Simulation summary

Calculations on C_i near the SiO2/4H-SiC(1-100) interface (interface 1, site 2.4 Å inside 4H-SiC, bonding (1C, 2Si) at +2 and (1C, 3Si) at -2) with HSE06 (remark: one site in one model; its depth differs with its charge; this method missed its lab check) yield an isotropic C-13 hyperfine coupling of the atom with the most spin (charge state -1) of 70.7 MHz.